First-principles data

[rigid-ion Morse (force field)] MnZnO2 (P3m1), under biaxial strain of +1.5% in the (0001) plane: E_strained − E_unstrained = 1.960 meV per atom, direction-averaged in-plane stress σ_ip (positive for tension) = 1.539 GPa
[GGA-PBEsol] Pt (Fm-3m), at 6 GPa: near-Fermi-level density of states (DOS, window half-width ≈ 0.2 eV) = 1.729 states/eV per atom, Fermi-surface average of v_F = 4.442 10⁵ m/s
[GGA-PBEsol] K2TaVO6 (Fm-3m): birefringence Δn (n_e − n_o) = 0.000
[GGA-PBEsol] Ta2VC3 (P-3m1): formation energy from the elements = -0.58 eV atom⁻¹